LAK on r2SCAN geometries run on amorphous multicomponent oxide with In, Ga and Zn cations in a mole ratio of 4:1:1, In atom (bonded to 6 O at 2.13 to 2.46 Å), defect-free, quenched sample 6 (remark: such values missed their lab check, which had only other elements; a learned potential made the glass) finished: ¹¹⁵In quadrupole coupling C_Q (eQV_zz/h) = 200 MHz
DD-r2SCAN run on bixbyite Sc2O3, hydrogen interstitial (H_{i}), net spin 0 μB at charge +1 and 1 μB at charge 0 (remark: one charge is never the lowest (negative U)) finished: mass-weighted structural difference ΔQ = (Σ mi ΔR_i²)^½ between charge states +1 and 0 = 2.83 amu^½ Å, largest shift in atomic position between the relaxed +1 and 0 charge states = 1.84 Å
HISS run on beta-Si3N4, tantalum interstitial (Ta_{i}), net spin 0 μB at charge -1 and 1 μB at charge -2, in a metastable form at charge -1 (remark: one charge is never the lowest (negative U); a lower electronic state was found; the same atoms are lower as another defect; such values missed their lab check) finished: Franck–Condon relaxation energy in charge state -1 after a vertical transition from charge state -2 = 0.61 eV, dimensionless Huang–Rhys coupling constant S for the defect relaxing in charge state -1 from its charge -2 geometry = 11, 1D effective phonon energy ħΩ, charge -1, -1/-2 CCD = 44 meV, Franck–Condon relaxation energy in charge state -2 after a vertical transition from charge state -1 = 0.60 eV, dimensionless Huang–Rhys coupling constant S for the defect relaxing in charge state -2 from its charge -1 geometry = 10, 1D effective phonon energy ħΩ, charge -2, -1/-2 CCD = 46 meV
LAK on r2SCAN geometries run on amorphous In-Zn-O with In:Zn = 1:1, O atom (bonded to 2 In and 2 Zn at 1.97 to 2.24 Å), defect-free, quenched sample 7 (remark: such values missed their lab check; a learned potential made the glass) finished: oxygen-17 quadrupolar coupling C_Q = -1.96 MHz
r²SCAN run on hydrogen interstitial near the interface between orthorhombic Hf0.5Zr0.5O2(100) and amorphous Al2O3, 0.1 Å into the amorphous Al2O3 from interface 1, bonded to 1 O at charge +1, bonded to 2 Al at charge -1 (remark: one site in one model; a metastable level in HSE06; the H stays a proton, with its electrons on the stack's own atoms; its depth differs with its charge; the same calculation in HSE06 missed its lab check) finished: ε(0/-1) − E_VBM (orthorhombic Hf0.5Zr0.5O2) = 2.12 eV
HISS + transition-state theory with a kT/h prefactor run on vacant O site near the amorphous SiO2/monolayer MoS2 interface, 8.0 Å into the amorphous SiO2 from interface 1, total charge 0, reaction: Si-Si + a free H atom → Si• + H-Si, or a bridge of H (remark: one path at one site in one model; may include a change elsewhere in the stack; not checked against measurements) finished: log10 of the ZPE-corrected reverse rate constant in s⁻¹ at 125 °C = -7.7, log10 of the ZPE-corrected reverse rate constant in s⁻¹ at 400 °C = 1.0
rev-vdW-DF2 run on Rh(hfac)(CO)2 adsorbed on Rh(111) precovered with 15.9 Zn per nm², 1.57 nm² cell, hfac: hexafluoroacetylacetonate finished: q_Bader(ads) = -1.22 e, work-function difference between the surface with and without the adsorbate = 0.32 eV, highest harmonic vibrational frequency of the adsorbate = 3105 1/cm
r2SCAN with semicore states run on amorphous Ga-Zn-O with Ga:Zn = 5:1, O atom (bonded to 3 Ga at 1.87 to 1.91 Å), defect-free, quenched sample 3 (remark: such values missed their lab check; a learned potential made the glass; the sign means little, as η is near 1) finished: oxygen-17 quadrupolar coupling C_Q = 3.73 MHz
r2SCAN on r2SCAN+rVV10 geometries run on amorphous SnO2, one H2 molecule, at one cell's lowest site, centred 1.91 Å from the nearest atom of the undisturbed glass, closest contact H to O 1.84 Å (remark: not checked against measurements; a learned potential made the glass; for the intact gas, which may also react with the glass) finished: insertion energy (from the gas phase, negative when bound) = 0.60 eV
r2SCAN+rVV10 run on initially bare rutile GeO2(110), after adsorbing 3.7 HF per nm², 1.07 nm² cell (remark: sensitive to the slab's thickness) finished: mean atoms-in-molecules (AIM) charge by Bader partitioning for added F with Ge coordination number 1 = -0.74 e, average F-Ge distance for added F with 1 bonded Ge neighbors = 1.778 Å
r2SCAN+rVV10//rev-vdW-DF2 run on reaction Ni(EtCp)2(g) + 5/3 (CH3)2NNH2(g) → Ni(s) + 7 C2H4(g) + 10/3 HCN(g) (remark: this method missed its lab check, putting depositions too far uphill) finished: electronic energy change of the reaction, ΔE = 7.39 eV, ΔG at 200 °C with each gas at 1 bar = 0.66 eV, ΔG at 300 °C with each gas at 1 bar = -0.59 eV, ΔG at 400 °C with each gas at 1 bar = -1.82 eV
r2SCAN ΔSCF on r2SCAN+rVV10 geometries run on OH-terminated amorphous SiO2 (4.1 OH nm⁻²), Si atom (in a molecule with no bond to the surface; bonded to F and 3 C) of intact adsorbed SiMe3F, coverage 0.69 per nm² (remark: not checked against measurements; one small patch, and a learned potential made the glass; the surface is metastable, as it has a lower form) finished: core-level Si 2p3/2 binding-energy shift (relative to Si bonded to F and 3 C in gaseous SiMe3F) = -0.46 eV, initial-state part of the Si 2p3/2 shift (relative to Si bonded to F and 3 C in gaseous SiMe3F) = 0.31 eV, final-state (screening) part of the Si 2p3/2 shift (relative to Si bonded to F and 3 C in gaseous SiMe3F) = -0.77 eV
ωB97M-V//ωB97X-D3(BJ) run on reactant complex (RC) of SnCl2 + (CH3)3CNH2 → Sn((CH3)3CNH)Cl + HCl, a gas-phase protolysis, singlet (remark: not checked against measurements) finished: H(298 K) − ΣH(free reactants, 298 K) = -108.6 kJ/mol
rev-vdW-DF2 run on clean (111) surface of iridium, band of the Ir-F stretch of F bonded to Ir and Mo (2 modes per cell) at the reacting site after the step MoF6 → MoF5* + F*, 1.0 nm² cell (remark: the product may have lower forms) finished: mean length of the bonds involved in the stretch = 2.127 Å
r²SCAN run on zinc-blende GaP in F-43m, Au migration by the interstitial mechanism, path: the lowest for long-range travel, charge -1 (remark: not checked against measurements) finished: diffusion energy barrier = 1.09 eV
PBEsol + Boltzmann transport run on rock salt LuS in Fm-3m (remark: the same calculation in r2SCAN missed its lab check) finished: ρph(295 K) = 19.1 μΩ-cm, ρph(373 K) = 24.4 μΩ-cm
PBEsol run on a single Sn adatom on monolayer WSe2 (remark: the same calculation in r2SCAN+rVV10 missed its lab check on metal adatoms) finished: energy change on adsorbing an isolated atom on the surface (negative if bound) = -0.989 eV
LAK ΔSCF on r2SCAN geometries run on amorphous multicomponent oxide with In, Ga and Zn cations in a mole ratio of 2:1:3, Ga atom (neighbours O at 1.81, 1.85, 1.87 and 1.88 Å; nearest metal Zn at 2.88 Å), defect-free, quenched sample 4 (remark: not checked against measurements; a learned potential made the glass) finished: Ga 2p BE shift vs. mean Ga BE of the defect-free film = -0.21 eV
rev-vdW-DF2 run on *CH2CHNH2 → *CHCHNH2 + *H on NiAl(100) (Al-terminated) finished: breaking C-H bond distance at the TS = 1.85 Å, transition-state imaginary-mode wavenumber with immobile slab atoms, sign dropped = 883 1/cm, transition-state net Bader charge of the adsorbate = -2.11 e, E_ZPE(TS) − E_ZPE(IS) = -0.17 eV
BEEF-vdW on rev-vdW-DF2 geometries run on Si(111), with one OH on each top Si atom, ordered monolayer of the aminosilane C14H16F17NSi (O-H* + R-SiMe2(NMe2) → O-SiMe2R* + HNMe2, R = 1H,1H,2H,2H-perfluorodecyl), 3.13 molecules per nm², 2 per cell (remark: this kind of calculation missed its lab check; such changes were mostly too negative) finished: ΔΦ (vacuum level shift, no band bending) = 0.72 eV
HSE06 on r2SCAN geometries run on am-In2O3, H atom (neighbours In at 1.83 Å (which has 4 O), In at 2.13 Å (5 O), In at 2.39 Å (4 O); nearest O at 2.76 and 2.79 Å) at an O vacancy holding one H (charge +1; as H on metal; the missing O was bonded to 4 In; nearest metals In at 2.0 Å, In at 2.3 Å, In at 2.4 Å, In at 2.8 Å and In at 4.0 Å) (remark: such values missed their lab check, which had only other elements; a learned potential made the glass) finished: C_Q(²H) = 0.041 MHz, η (EFG) = 0.50
ωB97M-V/C-PCM//B3LYP-D4 run on aqueous cleavage of the Zn-O bond of Zn(OH)(H2O)2-OZn(OH)(H2O)2 (a cluster model of an oxide of In, Ga, Zn or Sn, such as IGZO or ITO) by two HF, 3 further explicit waters, etchant at 1 mol/L, its parts already together, a path on which the metal first binds the new group (remark: this method missed its lab check; includes the metal's uptake of water; the metal may hold too few waters; forms with a further bridge, which can be much lower, were left out) finished: complexation free energy at 25 °C (reactant complex minus separated reactants) = -73.2 kJ/mol, Gibbs free energy change at 25 °C from the separated reactants to transition state 1 (Zn-F bond-forming step) = -62.7 kJ/mol, G(first intermediate) − G(separated reactants) at 25 °C (intermediate with the bond intact and a new non-water group on the metal) = -90.1 kJ/mol, ΔG_TS2 relative to the free reactants (Zn-F bond forming, T = 25 °C) = -57.7 kJ/mol, second-intermediate free energy referenced to the free reactants (bond not yet broken, entering group other than water bonded to the metal, 25 °C) = -88.3 kJ/mol, ΔG‡ for H transfer via TS3 measured from the separated reactants at 25 °C = -42.5 kJ/mol
r²SCAN run on amorphous multicomponent oxide with In, Ga and Zn cations in a mole ratio of 3:1:2, O atom (bonded to 2 In, 1 Ga and 1 Zn; 3.53 Å from the defect) at an O vacancy holding one H (charge -1; as H on metal; the missing O was bonded to 3 In and 1 Ga; nearest metals In at 2.0 Å, Ga at 2.1 Å, In at 2.2 Å, In at 2.2 Å and Zn at 3.3 Å) (remark: not checked against measurements; a learned potential made the glass; it may ionize in a larger cell; metals trap two of the electrons, and in HSE06 such forms are almost never as stable as charge +1; without the cell's charged background, about 0.2 eV higher per unit of positive charge; with the core hole its sign may differ) finished: O 1s binding energy shift in the initial-state approximation, relative to the O mean in the pristine film = 0.01 eV, initial-state O 1s core-level shift (CLS) from the same atom's binding energy in the pristine structure = 0.19 eV
r2SCAN+rVV10 run on short-circuited Pt(111)/Hf0.5Zr0.5O2(111)/Pt(111) capacitor with the film in the ferroelectric Pca2_1 phase, 6 cation planes thick, ordered alloy, fcc Pt strained to fit the film, abrupt single-domain model, polarization counted from cubic fluorite, with La in place of all the outermost cations and 1/2 O removed for each outermost cation at its top interface, polarized toward the top interface, planes counted from the interface that the polarization points away from (remark: not checked against measurements; an electrode reconstructed) finished: polar cation–anion offset (out of plane, cation plane no. 1) = 0.14 Å, polar cation–anion offset (out of plane, cation plane no. 2) = 0.19 Å, polar cation–anion offset (out of plane, cation plane no. 3) = 0.19 Å, polar cation–anion offset (out of plane, cation plane no. 4) = 0.18 Å, polar cation–anion offset (out of plane, cation plane no. 5) = 0.20 Å